First-principles data

[GGA-PBEsol] ZnSiN2 (R-3m, no. 166), (11-20) surface, 8.5 Å film: surface energy = 2.07 J/m2
[GGA-PBE] ordered PtGe0.5Si0.5 (Pmn21, no. 31), (100) surface, 9.1 Å film: surface energy = 1.24 J/m2
[PET-OMat-S (machine-learned potential)] MnP-type PdGe (Pnma), (001) surface, 12.7 Å film: surface energy = 0.99 J/m2
[GGA-PBEsol] Ru2Ni2Cu (C2/m, no. 12), (001) surface, 10.8 Å film: surface energy = 3.52 J/m2
[GGA-PBE] tetragonal BaFe2As2 (I4/mmm), (101) surface, 3.8 Å film (remark: doubtful): surface energy = 1.09 J/m2
[CHGNet 0.3.0 (machine-learned potential)] Al2CO (P-6m2, no. 187), (11-20) surface, 5.1 Å film: surface energy = 0.88 J/m2
[r²SCAN] ScAuGe (P63mc), (10-10) surface, 14.9 Å film (remark: doubtful: it includes the strain energy of another functional's geometry): surface energy = 1.54 J/m2
[GGA-PBE] MoRu (P-6m2, no. 187), (11-20) surface, 9.6 Å film (remark: doubtful: it includes the strain energy of another functional's geometry): surface energy = 2.61 J/m2
[WC] AgIn (P-6m2, no. 187), (11-20) surface, 9.7 Å film (remark: doubtful: it includes the strain energy of another functional's geometry): surface energy = 0.63 J/m2
[revPBE] monoclinic LaTaO4 (P21/c, no. 14), (001) surface, 7.6 Å film (remark: doubtful: it includes the strain energy of another functional's geometry): surface energy = 0.60 J/m2
[GGA-PBE] InGaAl2N4 (P3m1), (11-20) surface, 4.9 Å film: surface energy = 1.64 J/m2
[GGA-PBEsol] MoGeSi (I4mm, no. 107), (110) surface, 6.9 Å film: surface energy = 2.17 J/m2
[GGA-PBEsol] Ta3CN2 (Amm2, no. 38), (010) surface, 13.7 Å film: surface energy = 3.48 J/m2
[GGA-PBEsol] wurtzite ZnSe (P63mc, no. 186), (10-10) surface, 13.8 Å film: surface energy = 0.37 J/m2; vs experiment: ZnSe (F-43m): surface energy = 0.6 J/m² ((110) face, fracture energy, fracture experiments)
[LDA] ScGaN2 (P3m1), (11-20) surface, 6.7 Å film (remark: doubtful: it includes the strain energy of another functional's geometry): surface energy = 1.60 J/m2
[PET-OMat-S (machine-learned potential)] delta′-Ti2N (I41/amd, no. 141), (110) surface, 4.4 Å film: surface energy = 2.54 J/m2